## IrRu3V (P2_1/m)
r2SCAN meta-GGA results
quadrupole coupling size (Ir): 84.7 MHz
highest NQR line (Ir): 44.6 MHz

## Sc5CoPt2In2 (P4/mbm)
r2SCAN meta-GGA results
field gradient Vzz (Co): 0.29 ×10²¹ V/m²
quadrupole coupling size (Co): 2.92 MHz
highest NQR line (Co): 0.626 MHz
field gradient Vzz (Pt): -17.3 ×10²¹ V/m²
field gradient's asymmetry (Pt): 0.68